Computed values

When monoclinic Ti3ZrSi3Ge [Pm, monoclinic] ((001)-plane biaxial strain: +1.6%) is calculated with r²SCAN+rVV10, the density of states within about 0.2 eV of the Fermi level is 0.266 states/eV per atom.
We ran LAK on orthorhombic ordered Zr0.25Ti0.75N [Cmmm, orthorhombic] and found that its density of states within about 0.2 eV of the Fermi level is 0.410 states/eV per atom.
When trigonal HfWS3Te [P3m1, trigonal] (at 1 GPa) is calculated with r²SCAN+D3(BJ), the change in volume is -2.467 %.
We ran revTPSS on monoclinic WO3 [P21/c] (remark: doubtful: the cell's symmetry or starting geometry may have kept it from a lower structure) and found that its electron effective mass is 0.34 electron masses. Experiment gives it an electron mass of 0.9 m_e (298 K, approximate value).
We ran optB86b-vdW on trigonal MoTaS2Te2 [P3m1, trigonal] ((0001)-plane biaxial strain: +1.6%) and found that its density of states within about 0.2 eV of the Fermi level is 0.564 states/eV per atom.
When MgGeN2 [P3m1] is calculated with PBE+D3(BJ) (remark: doubtful: the gap is so narrow that the bands may be inverted), the electron effective mass is 0.11 electron masses.
When orthorhombic NaH2OCl [Cmcm, orthorhombic] is calculated with DFT-LDA, the calculated smallest direct gap is 4.882 eV.
When AlInSb2 [P-4m2] is calculated with SCAN, the calculated band gap is 0.8 eV.